First-principles data

[DFT-HSE06] zinc-blende GaAs in F-43m, B on Ga's site next to a vacancy of Ga, charge -1, spin 1, about Cs symmetry, nucleus: As with 3 Ga at 2.44 to 2.46 Å, 3.78 Å from the atom with the most spin, mean of 2 alike (remark: rough, as it's sensitive to the k-mesh): ⁷⁵As nuclear quadrupole coupling constant = 58.8 MHz, electric field gradient asymmetry parameter = 0.09